| Compound | System | Method | Bader charge of Zr (ground state) [e] | Change in the Bader charge of Zr (from the perfect crystal) [e] |
|---|---|---|---|---|
| monoclinic zirconia | hydrogen–silicon defect pair (H(i)–Si(Zr)), charge +1, atom: Zr with 7 O at 2.03 to 2.52 Å, 3.1 Å from the defect | r²SCAN | 2.67 | 0.01 |